Simulation summary

Task: estimate the HSE06 result for AgCu$_{2}$Zn (P4/mmm).
Answer: calculated E$_{g}$ 0.00 eV